Crystal  Symmetry  Functional  Result
6R-PbI2  R-3m  r²SCAN+rVV10  binding energy of the lowest excitonic state corrected for screening by lattice polarisation 0.0640 eV; radius aX of the lowest-lying exciton (lattice polarisation included) 11.5 angstrom; upper phonon energy cutoff capturing nine-tenths of the lattice contribution to screening 15 meV; relative decrease in lowest-exciton binding energy from ionic screening 48 %; direct-exciton binding energy Eb divided by the energy ħω of the highest polar modes 4.20
CaSnN2  P63/mmc  r2SCAN  binding energy of the lowest excitonic state corrected for screening by lattice polarisation 0.0060 eV; radius aX of the lowest-lying exciton (lattice polarisation included) 56.4 angstrom; relative decrease in lowest-exciton binding energy from ionic screening 87 %; upper phonon energy cutoff capturing nine-tenths of the lattice contribution to screening 77 meV
lithium indium disulfide (LiInS2)  Cmmm  r2SCAN  binding energy of the lowest excitonic state corrected for screening by lattice polarisation 0.0858 eV; radius aX of the lowest-lying exciton (lattice polarisation included) 12.5 angstrom; upper phonon energy cutoff capturing nine-tenths of the lattice contribution to screening 54 meV; relative decrease in lowest-exciton binding energy from ionic screening 43 %; direct-exciton binding energy Eb divided by the energy ħω of the highest polar modes 1.60
tetragonal zircon BiVO4  I41/amd  r²SCAN+D4  binding energy of the lowest excitonic state corrected for screening by lattice polarisation 0.0630 eV; radius aX of the lowest-lying exciton (lattice polarisation included) 5.2 angstrom; relative decrease in lowest-exciton binding energy from ionic screening 80 %; upper phonon energy cutoff capturing nine-tenths of the lattice contribution to screening 114 meV